Calculated properties

At the HSE level, an AsGaIn≡As• centre near the interface of Al2O3 on As-terminated In0.5Ga0.5As(001) (1.4 Å into the In0.5Ga0.5As from interface 2, the lower As-terminated (001) face of In0.5Ga0.5As against Al2O3, total charge 0, reaction: As-H + HCl → As-Cl + H2) (remark: one path at one site in one model; not checked against measurements) shows a ΔE(∞), reactants and products each at infinite separation of 0.42 eV.

At the r²SCAN level, Ge dangling bond back-bonded to two Ge and one O near the GeO2/Ge(001) interface (0.9 Å into the Ge from interface 1, total charge 0, reaction: Ge-H + HCl → Ge-Cl + H2) (remark: one path at one site in one model; not checked against measurements) shows a ΔE(∞), reactants and products each at infinite separation of 0.07 eV.

According to HSE, a Si dangling bond (backed by two Ge and one Si) near the interface of HfO2/SiO2 on Si0.75Ge0.25(001) strained to Si (0.6 Å into the Si0.75Ge0.25 from interface 4, the lower (001) face of Si0.75Ge0.25 against SiO2, total charge 0, reaction: Si• + HF → Si-F + H) (remark: one path at one site in one model; not checked against measurements) has a ΔE(∞), reactants and products each at infinite separation of 0.60 eV.

At the HISS level, Si dangling bond back-bonded to two Si and one O near the Al2O3/Si(001) interface (0.6 Å into the Si from interface 2, the lower (001) face of Si against Al2O3, total charge 0, reaction: Si• + H2 → Si-H + H) (remark: one path at one site in one model; the same calculation in HSE06 missed its lab check) shows a ΔE(∞), reactants and products each at infinite separation of 0.95 eV.